{"formula": "phosphosilicate glass (P/Si molar ratio 0.125, simulated as Si32P4O74)", "case": "reaction Si-O + H2S → Si-SH + H-O of one molecule with one Si-O bond, one scissile bond of 1.62 Å selected for a low-lying transition state, with 4 O around the target Si and 2 Si around the leaving O, whose other bond is at 132° to it", "xc": "rev-vdW-DF2 on r²SCAN+rVV10 geometries", "remark": "not checked against measurements; the glass is a bond-switching model", "insertion energy of the intact molecule from the gas phase to a site beside the bond in the empty glass [eV]": -0.12}
{"formula": "amorphous SrTiO3", "case": "reaction Ti-O + NH3 → Ti-NH2 + H-O of one molecule with one Ti-O bond, at one 1.98 Å bond picked for a low transition state and for a low product, with the attacked Ti bonded to 5 O, and the leaving O to 3 Ti and 1 Sr at angles of 96°, 107° and 156° to the bond", "xc": "PBE0-D3(BJ) on r²SCAN+rVV10 geometries", "remark": "not checked against measurements; a learned potential made the glass; other bonds change too; the search is unsure in glasses with a metal", "insertion energy of the intact molecule from the gas phase to a site beside the bond in the empty glass [eV]": -0.18}
{"formula": "amorphous Al2SiO5", "case": "reaction Al-O + NH3 → Al-NH2 + H-O of one molecule with one Al-O bond, at one 1.8 Å bond picked as typical, with the attacked Al bonded to 4 O, and the leaving O to 3 Al at angles of 123° and 127° to the bond", "xc": "r²SCAN+rVV10", "remark": "not checked against measurements; a learned potential made the glass; other bonds change too; the search is unsure in glasses with a metal", "insertion energy of the intact molecule from the gas phase to a site beside the bond in the empty glass [eV]": 2.01}
{"formula": "borophosphosilicate glass with three B and two P to 14 Si (modelled as Si28B6P4O75)", "case": "reaction Si-O + HBr → Si-Br + H-O of one molecule with one Si-O bond, at one 1.6 Å bond picked for a low product, with the attacked Si bonded to 4 O, and the leaving O to 1 B and 1 Si at an angle of 140° to the bond", "xc": "PBE0-D3(BJ) on r²SCAN+rVV10 geometries", "remark": "not checked against measurements; the glass is a bond-switching model", "insertion energy of the intact molecule from the gas phase to a site beside the bond in the empty glass [eV]": -0.30}
{"formula": "HfSiO4 with an amorphous structure", "case": "reaction Si-O + H2S → Si-SH + H-O of one molecule with one Si-O bond, local environment of one typical 1.66 Å bond: 4 O around the attacked Si, 1 Si and 2 Hf around the leaving O, whose remaining bonds make 100° and 101° with that bond", "xc": "r²SCAN on r²SCAN+rVV10 geometries", "remark": "not checked against measurements; a learned potential made the glass; the search is unsure in glasses with a metal", "insertion energy of the intact molecule from the gas phase to a site beside the bond in the empty glass [eV]": 0.44}
{"formula": "amorphous SiO2 with one OH group to six Si (modelled as Si36O75H6)", "case": "reaction Si-OH + HBr → Si-Br + H2O of one molecule with one Si-OH bond, at one 1.61 Å bond picked for a low transition state, with the attacked Si bonded to 4 O, and the leaving O to 1 H and 1 Si at an angle of 125° to the bond", "xc": "PBE0-D3(BJ) on r²SCAN+rVV10 geometries", "remark": "not checked against measurements; the glass is a bond-switching model", "insertion energy of the intact molecule from the gas phase to a site beside the bond in the empty glass [eV]": -0.17}
{"formula": "amorphous silicon oxycarbide with 9% C and no H (modelled as Si42C10O64)", "case": "reaction Si-C + HBr → Si-Br + H-C of one molecule with one Si-C bond, at one 1.89 Å bond picked as typical, with the attacked Si bonded to 2 O and 2 C, and the leaving C to 4 Si at angles of 82°, 112° and 120° to the bond", "xc": "r²SCAN on r²SCAN+rVV10 geometries", "remark": "not checked against measurements; the glass is a bond-switching model", "insertion energy of the intact molecule from the gas phase to a site beside the bond in the empty glass [eV]": -0.15}
{"formula": "TiSi2O6 with an amorphous structure", "case": "reaction Ti-O + NH3 → Ti-NH2 + H-O of one molecule with one Ti-O bond, one scissile bond of 1.82 Å selected for a low-lying transition state, with 4 O around the target Ti and 2 Ti around the leaving O, whose other bond is at 131° to it", "xc": "PBE0-D3(BJ) on r²SCAN+rVV10 geometries", "remark": "not checked against measurements; a learned potential made the glass; the search is unsure in glasses with a metal", "insertion energy of the intact molecule from the gas phase to a site beside the bond in the empty glass [eV]": -0.88}
{"formula": "ZnSnO3 with an amorphous structure", "case": "reaction Sn-O + HF → Sn-F + H-O of one molecule with one Sn-O bond, breaking one 2.05 Å bond, chosen for its low saddle-point energy, between an attacked Sn with 6 O ligands and a leaving O linking 3 Sn at 109° and 144° to the bond", "xc": "r²SCAN on r²SCAN+rVV10 geometries", "remark": "not checked against measurements; a learned potential made the glass; the search is unsure in glasses with a metal; the energy may include a settling of the glass", "insertion energy of the intact molecule from the gas phase to a site beside the bond in the empty glass [eV]": -0.14}
{"formula": "a-SiCN:H with 21 at.% H (modeled as Si46N32C26H28)", "case": "reaction Si-C + HCl → Si-Cl + H-C of one molecule with one Si-C bond, at one 1.96 Å bond picked for a low transition state and as typical, with the attacked Si bonded to 2 N and 2 C, and the leaving C to 1 H and 3 Si at angles of 106°, 114° and 120° to the bond", "xc": "r²SCAN+rVV10", "remark": "not checked against measurements; the glass is a bond-switching model; this glass's gap and easiest reactions may be those of defects", "insertion energy of the intact molecule from the gas phase to a site beside the bond in the empty glass [eV]": -0.57}
{"formula": "densified a-SiO2", "case": "reaction Si-O + H2 → Si-H + H-O of one molecule with one Si-O bond, one bond chosen as representative, 1.62 Å long, coordination 4 O at the attacked Si and 2 Si at the leaving O, angle at that O 137°", "xc": "rev-vdW-DF2 on r²SCAN+rVV10 geometries", "remark": "not checked against measurements; the glass is a bond-switching model", "insertion energy of the intact molecule from the gas phase to a site beside the bond in the empty glass [eV]": 0.44}
{"formula": "Hf2Si2O5N2 with an amorphous structure", "case": "reaction Hf-O + H2 → Hf-H + H-O of one molecule with one Hf-O bond, attack on Hf (linked to 4 O, 2 N) with O leaving (linked to 1 Si, 2 Hf, at 97° and 100° to the breaking bond), for one representative linkage of 2.11 Å", "xc": "r²SCAN+rVV10", "remark": "not checked against measurements; a learned potential made the glass; other bonds change too; the search is unsure in glasses with a metal", "insertion energy of the intact molecule from the gas phase to a site beside the bond in the empty glass [eV]": 0.33}
{"formula": "GeSe2 with an amorphous structure", "case": "reaction Se-Se + CH3OH → Se-OCH3 + H-Se of one molecule with one Se-Se bond, typical single bond, r = 2.34 Å, attacked Se (1 Se, 1 Ge), leaving Se (1 Se, 1 Ge, 98° to the bond)", "xc": "r²SCAN+rVV10", "remark": "not checked against measurements; a learned potential made the glass; counted from a lower form of the glass", "insertion energy of the intact molecule from the gas phase to a site beside the bond in the empty glass [eV]": -0.55}
{"formula": "HfAl2O5 with an amorphous structure", "case": "reaction Hf-O + NH3 → Hf-NH2 + H-O of one molecule with one Hf-O bond, for one 2 Å Hf–O linkage taken as typical, its attacked Hf having 7 bonds to O and its outgoing O having 1 to Al and 2 to Hf, at 103° and 121° to the linkage", "xc": "rev-vdW-DF2 on r²SCAN+rVV10 geometries", "remark": "not checked against measurements; a learned potential made the glass; the search is unsure in glasses with a metal", "insertion energy of the intact molecule from the gas phase to a site beside the bond in the empty glass [eV]": 0.85}
{"formula": "Si2N2O with an amorphous structure", "case": "reaction Si-N + H2S → Si-SH + H-N of one molecule with one Si-N bond, d(Si–N) = 1.87 Å, bond selected for a low-lying TS and product, attacked Si bonded to 1 O + 3 N, leaving N 3-fold coordinated by Si, angles 89°, 153° to the bond", "xc": "r²SCAN on r²SCAN+rVV10 geometries", "remark": "not checked against measurements; a learned potential made the glass", "insertion energy of the intact molecule from the gas phase to a site beside the bond in the empty glass [eV]": 0.81}